compound, system, theory, remark, "d_min(Mg–F), q = +1 [Å]", Mg dopant offset from the lattice site at q = +1 [Å]
fluorite CaF2, Mg dopant on a Ca site (MgCa), DFT-r2SCAN, this charge state isn't settled, 2.05, 0.31